| Compound | Space group | Functional | Mean atomic volume [Å³ per atom] |
|---|---|---|---|
| BaSr3Mg2AsP3 | Cm | r2SCAN | 28.4 |